Calculated properties

We ran r²SCAN+D3(BJ)-ATM on Mg3Ga (Pmmn) (remark: doubtful) and found that its density of states within about 0.4 eV of the Fermi level is 0.359 states/eV per atom.

When a W_Hf center in Mg2HfIn (P4/mmm) (substituted fraction x = 1/8) is calculated with r²SCAN+SOC (remark: doubtful: it includes the strain energy of another functional's geometry), the substitution energy is 2.2 eV.

When a neutral H_i center in Cu6ZnGa (P-6m2) (supercell of 24 atoms) is calculated with PBEsol, the density of states within about 0.4 eV of the Fermi level is 0.284 states/eV per atom.

We ran PBEsol on ordered MgTe0.25S0.75 (Cm) and found that its transverse speed of sound in a polycrystal is 2.374 km/s and its elastic Debye temperature is 272.6 K.

When an O_F center in RbCl2F (Cm) (substituted fraction x = 1/9) is calculated with PBEsol, the substitution energy is 2.6 eV.

When Fe5Al3B2 (P4/mbm) is calculated with PBEsol+DMFT, the largest lasting moment of a d shell in the paramagnet is 0.689 μB and the largest instantaneous moment of a d shell is 1.764 μB.

We ran HSEsol+SOC on Au3Ag4In2(100) (C2/m) (thickness t = 8.8 Å) (remark: doubtful) and found that its density of states within about 0.2 eV of the Fermi level is 0.313 states/eV per atom.

We ran HSE06 on the (0001) surface of Pt3Sn (P63/mmc) (6.9 Å film) and found that its work function is 5.2 eV.

We ran r2SCAN on SrCaNI (R-3m) and found that its volume is 25 Å³ per atom.

When ordered Si0.5Sn0.5(110) (Pnnm) (film thickness: 9.8 Å, termination: H) is calculated with HSE06, the electron affinity is 3.5 eV.

We ran PBEsol on a neutral P_In center (site 1 of 3) in ordered In0.875Ga0.125P (Fmm2) (supercell of 32 atoms) (remark: doubtful) and found that its net spin moment of the cell is 0.329 μB and its largest spin moment on one atom is 0.047 μB.

We ran r2SCAN on a neutral V_Ge center in Y2NiGe3 (P6/mmm) (supercell of 24 atoms) and found that its density of states within about 0.4 eV of the Fermi level is 0.432 states/eV per atom.

We ran LDA on V3CrAl5 (Imm2) and found that its density of states within about 0.4 eV of the Fermi level is 0.887 states/eV per atom, its spin polarisation near the Fermi level is 1.86 % and its largest spin moment on one atom is 0.192 μB.

When a Cu_Co center in C15 TiCo2 (Fd-3m) (substituted fraction x = 1/16) is calculated with r2SCAN, the lattice constant a is 6.593 Å, the mean distance from the doped site to its 6 nearest neighbours is 2.355 Å and the change in volume per atom is 0.690 %.

When a Fe_V center in SrV2O5 (Pmmn) (substituted fraction x = 1/8) is calculated with PBEsol (remark: doubtful: it relaxed to a cell whose proportions differ from the given one's by over 8%), the substitution energy is 3.0 eV.

We ran r2SCAN on NdAlGe2 (P-3m1) and found that its volume is 22 Å³ per atom.